DFT results

Task: estimate the PBE0-D3(BJ) result for the gas-phase reaction HfF → Hf + F (remark: not checked against measurements; spin-orbit coupling is treated only roughly).
Answer: BDE_298 636.1 kJ/mol and molar reaction entropy Δ_rS_m at 298 K and 1 bar 101 J/(mol K)

Q: What does r2SCAN give for amorphous Mo36Si18N46 (without spin, neighbours within 0.45 Å of the summed covalent radii) (remark: a learned potential made the glass)?
A: The partial coordination number of N around Si is 3.38 and the mean number of like neighbours per Si atom is 0.17.

Q: What does rev-vdW-DF2 give for the band of the antisymmetric C-H stretch of CH3 bonded to Si (6 modes per cell) at the reacting site after the step Ge-H* + SiMe3(NMe2) → Ge-SiMe3* + HNMe2 on Ge(100)-(2×1) with the dangling bond of each dimer atom saturated by H (supercell cross-section 1.3 nm²) (remark: not checked against measurements; the product may have lower forms)?
A: The absolute IR intensity A per cell (E-field perpendicular to the surface) is 12 km/mol.

Task: estimate the r2SCAN result for an O atom (bonded to 3 In and 1 Zn; 3.53 Å from the defect) at an O vacancy holding two H (charge +2; as one H on metal and a hydroxyl; the missing O was bonded to 2 In and 1 Zn; nearest metals In at 2.1 Å, Zn at 2.1 Å, In at 2.2 Å, Ga at 2.9 Å and Zn at 3.4 Å) in non-crystalline InGaZnO4 formed by cooling at 3 kelvin per picosecond (remark: such values missed their lab check; a learned potential made the glass).
Answer: ¹⁷O C_Q -2.69 MHz and asymmetry parameter of the nuclear quadrupole interaction 0.49

Q: What does HSE06 on r2SCAN+rVV10 geometries give for wz-Al0.75Sc0.25N with a cation-site Ga concentration of 8.33% ((0001)-oriented film at +2% epitaxial strain, biaxial, one Al32Sc12Ga4N48 special quasirandom structure, uniform switching through the hexagonal layered (h-BN-type) phase)?
A: The calculated band gap E_g (at the transition state) is 2.95 eV.

Q: What does B3LYP-D4/C-PCM give for the third intermediate in the aqueous cleavage of the Si-N bond of SiF3-N(SiH3)2 (a cluster model of silicon nitride) by water (helped by F⁻) (3 further explicit waters, etchant at 1 mol/L, associative path; at this point: adduct)?
A: The Si(central)–N(leaving) bond length is 1.843 Å, the length of the new Si-O bond is 1.776 Å and the angle between the newly formed bond and the leaving-group bond is 93 degrees.

Task: estimate the harmonic transition-state theory on rev-vdW-DF2 result for the decomposition of HCOOH* to HCOO* + H* on the (110) surface of molybdenum precovered with ethylbenzene at 1.7 molecules per square nanometer (1.75 nm² cell, PhEt: ethylbenzene) (remark: this method missed its lab check on clean surfaces' barriers; the search may have missed a lower arrangement of the layer; any barrier to entering the layer is left out).
Answer: log10 of the probability of reaction per impinging gas molecule at 300 °C, provided the layer does not block it 0.0

Task: estimate the LAK on r2SCAN+rVV10 geometries result for 2H-WS2 (P63/mmc) with Br on 2.08% of the S sites (7.7×10²⁰ cm⁻³) (bulk layered crystal, periodic array of neutral dopants, at the undoped r2SCAN+rVV10 lattice, no spin-orbit coupling) (remark: not checked against measurements; its carriers are neither clearly free nor bound).
Answer: change in energy on doping of the lowest component of the split majority-spin conduction band edge -0.293 eV, spectral weight of the lowest majority-spin level of the split conduction band minimum 25 %, 2nd-lowest majority-spin CBM sublevel shift (doped minus undoped) -0.074 eV, spectral weight of the second-lowest level into which the conduction band edge splits (majority spin) 38 %, shift on doping of the third-lowest level into which the conduction band edge splits (majority spin) 0.006 eV and spectral weight of the third-lowest level into which the conduction band edge splits (majority spin) 26 %